DFT results

AlCu (space group C2/m, monoclinic), off-center H on the Al site, the 2d Al site, cell with β = 125° / r²SCAN (remark: not checked against measurements) / formation energy relative to that of H's most stable site (extreme Cu-rich limit, where a native defect costs no energy) 0.29 eV / formation energy relative to that of H's most stable site (extreme Al-rich limit, where a native defect costs no energy) 0.94 eV / formation energy relative to that of H's most stable site (chemical potentials midway between their two extremes) 0.51 eV
amorphous SiO2 with 4.1 OH/nm², reaction [C4H10O2Si]H* + MoCl5 → [C4H10O2Si]MoCl4* + HCl at a full inhibitor layer of butyltrihydroxysilane (bound by Si(nBu)(OH)3 + H* → SiC4H11O2* + H2O; 2.8 per nm²), 1.45 nm² cell / r2SCAN+rVV10 (remark: not checked against measurements; an unconfirmed saddle; one patch of a glass that a learned potential made; the slab has a lower form) / transition-state energy (relative to the separated reactants) -0.11 eV / activation barrier (from the adsorbed state) 0.98 eV
gaseous MoCp(OH), name: (cyclopentadienyl)(hydroxo)molybdenum / ωB97M-V//ωB97X-D3(BJ) (remark: not checked against measurements) / vertical ionization energy 6.34 eV / adiabatic ionization energy 6.19 eV / vertical electron affinity 0.25 eV / adiabatic electron affinity 0.32 eV / anion vertical detachment energy 0.31 eV
Si2N2O (disilicon dinitride oxide) (space group Cmc21, orthorhombic), Al_Si defect, charge 0, spin 1/2, about C1 symmetry, nucleus: N with 2 Si at 1.68 to 1.70 Å and 1 Al at 1.81 Å, 2.89 Å from the atom with the most spin / HSE / isotropic ¹⁴N hyperfine coupling a 5.91 MHz / axial ¹⁴N hyperfine coupling b (A∥ = a + 2b) 2.96 MHz / quadrupole coupling eQVzz/h of ¹⁴N -1.37 MHz / field-gradient asymmetry η 0.81 / net spin on the atom (in its Voronoi cell) 0.055 electrons / net s spin on the atom (in its PAW sphere) 0.003 electrons
CoSi2 (cobalt disilicide) (space group Fm-3m, cubic), Ru_Co defect / PBEsol + defect scattering theory (remark: not checked against measurements) / residual resistivity in the dilute limit 5.72 μΩ cm per at.%
gaseous IrBr2 / ωB97M-V//PBE0-D3(BJ) (remark: spin-orbit coupling is treated only roughly) / energy of the broken-symmetry doublet relative to the quartet 57.5 kJ/mol
a shorted capacitor of polar (Pca21) Hf0.5Zr0.5O2 (001) between W(110) electrodes, 8 cation planes thick, ordered alloy, bcc W strained to fit the film, abrupt single-domain model, polarization counted from cubic fluorite, with 1/6 O added for each outermost cation at its top interface, polarized toward the top interface / PBEsol on r2SCAN+rVV10 geometries (remark: the same calculation in HSE06 missed its lab check) / electron barrier (interface that the polarization points away from) 1.37 eV / electron barrier (interface that the polarization points toward) 1.60 eV / hole barrier (interface that the polarization points away from) 2.68 eV / hole barrier (interface that the polarization points toward) 2.44 eV
Mo adatom bearing a cyclic C(CHCH3)CHCHCHCH ligand on Mo(110) / rev-vdW-DF2 / shortest bond from adsorbate Mo to surface Mo 2.40 Å / shortest bond from adsorbate C to surface Mo 2.15 Å / longest C-C bond length within the adsorbate 1.52 Å / Mo-C bond length within the adsorbate 2.50 Å
perovskite SrSnO3, (001) film at -2% biaxial strain, space group P21/m, pseudocubic axes a ≤ b / PBEsol on r2SCAN+rVV10 geometries (remark: not checked against measurements) / mean Born effective charge of Sr along a 2.47 e / mean Born effective charge of Sr along b 2.50 e / mean Born effective charge of Sr along c 2.63 e / mean Born effective charge of Sn along a 4.23 e / mean Born effective charge of Sn along b 4.21 e / mean Born effective charge of Sn along c 4.34 e
InGaZnO4 (space group P2/m), N on O's site, with its cations ordered, on the O site with 2 Ga + 2 Zn neighbours at a mean 2.03 Å, net spin 2 μB at charge +1 and 1 μB at charge 0, in a metastable form at charge +1 / DD-r2SCAN (remark: one charge is never the lowest (negative U); such values missed their lab check) / emission width at 0 K (electron capture at charge +1) 0.51 eV
substitutional Ta at the Cu site 1.0 Å below the Al-terminated θ-CuAl2(001) surface / RPBE on rescaled rev-vdW-DF2 geometries (remark: the same calculation in rev-vdW-DF2 missed its lab check on pure metals) / substitution energy (Ta taken from solid Ta, Cu returned to solid Cu) 1.12 eV
La3Os (space group Pnma, orthorhombic), r2SCAN structure, axes c < a < b / HSE / ballistic conductance per area (across the (001) plane) 0.180 ×10¹⁵ S/m² / ballistic conductance per area (across the (100) plane) 0.222 ×10¹⁵ S/m² / ballistic conductance per area (across the (010) plane) 0.240 ×10¹⁵ S/m² / ballistic conductance per area (across the (110) plane) 0.228 ×10¹⁵ S/m² / ballistic conductance per area (across the (101) plane) 0.208 ×10¹⁵ S/m² / ballistic conductance per area (across the (011) plane) 0.214 ×10¹⁵ S/m²
hcp Ru(0001) / 2 atomic planes of bcc Ta(110) / hcp Ru(0001) junction, listed from the bottom up, matched at 11:9:11 surface cells, strained by up to 0.1%, each crystal's close-packed rows turned from the last one's by 5° then 5° / LAK + Landauer transport (remark: the same calculation in r2SCAN missed its lab check on sharp joins of pure metals; an idealized interface) / specific resistance 1.50 fΩ m² / mean electron reflection probability 71.8 % / Landauer conductance per area 0.4777 ×10¹⁵ S/m²
Ir (iridium) (space group Fm-3m, cubic), unsupported (111) film with a thickness of 1.78 nm, made, 8 atomic layers, with 7.8 H atoms/nm² adsorbed in an ordered layer on the top face / r²SCAN / relaxed interlayer spacing (layers 1 and 2 from the top) 2.193 Å / relaxed interlayer spacing (layers 2 and 3 from the top) 2.223 Å / relaxed interlayer spacing (layers 3 and 4 from the top) 2.228 Å
gas-phase reaction AlCl2(NiPr2) → AlHCl2 + iPrN=CMe2 / PBE0-D3(BJ) (remark: not checked against measurements; the saddle lies below the separated products) / activation enthalpy at 298 K (one step) 116.1 kJ/mol / activation entropy at 298 K and 1 bar (one step) -6 J/(mol K)
reaction MgBr(OH)(g) + e⁻ → Mg(OH)⁻(g) + Br(g) / CCSD(T)//ωB97X-D3(BJ) (remark: not checked against measurements) / thermochemical threshold energy at 0 K 3.02 eV